{"compound": "2H-MoSe2 (P63/mmc) with Sb on 6.25% of the Se sites (2.0×10²¹ cm⁻³)", "system": "bulk layered crystal, periodic array of neutral dopants, at the undoped r2SCAN+rVV10 lattice, no spin-orbit coupling", "method": "LAK on r²SCAN+rVV10 geometries", "remark": "the same calculation in HSE06 missed its lab check; the sampled k-points may miss some valleys", "hole optical effective mass (undoped host, same hole concentration, jellium background) [mₑ]": 1.07, "unscreened plasma energy E_p of the host crystal with the same hole density compensated by jellium instead of dopant ions [eV]": 1.61}